First-principles data

Compound	Space group	Case	Method	Work function [eV]	experiment
PtRhMn2	No. 47	(110) facet	r2SCAN	4.71	-
SnGe	P21/m	(010) surface	r2SCAN	4.59	-
SnCaN2	No. 122	(001) facet	r2SCAN+rVV10	3.41	-
CoReNb2B3	No. 63	(130) facet	r2SCAN	4.60	-
MnHfAs	No. 62	(112) facet	r2SCAN	3.98	-
antiperovskite InNi3N	-	(310) facet, without spin polarization	r2SCAN	4.57	-
ScW2CoB3	Cmcm	(131) surface	r2SCAN	4.21	-
MoTc2B2	C2/m	(10-1) surface	PBEsol	4.91	-
tetragonal Fe2B	-	(112) facet	r2SCAN	4.02	Fe2B (I4/mcm): work function 3.3 eV
Mn2Cr2Mo	No. 139	(107) facet	r2SCAN+rVV10	4.45	-
BiSb	No. 51	(011) facet	r2SCAN+D4	4.27	-
PtCoFe6	No. 200	(110) facet	r2SCAN	4.02	-
Ga2Ru2MnGe	No. 99	(110) facet	r2SCAN	4.65	-
V2LaBaO6	No. 123	(201) facet	r2SCAN	2.78	-
Ni4Sb3Te2	No. 166	(0001) facet, without spin polarization	r2SCAN	4.70	-
AlMn6Ge	No. 123	(113) facet	r2SCAN	4.37	-
AlTi8C4	No. 87	(110) facet	r2SCAN	3.39	-
ZrN	No. 194	(10-10) facet	r2SCAN	3.56	ZrN (Fm-3m): work function 3.9 eV
Al2CoFe	No. 123	(101) facet	r2SCAN	4.13	-
Rb4Ba6Ni5Ir5O30	P-3m1	(01-12) surface	r2SCAN	4.45	-
Os2RuO6	No. 60	(310) facet	r2SCAN	5.76	-
InCo2Zr2	No. 127	(310) facet	r2SCAN	3.97	-
GaCr	No. 62	(100) facet	r2SCAN	4.36	-
CsCl-type ZnMn	-	(210) facet	r2SCAN	4.20	-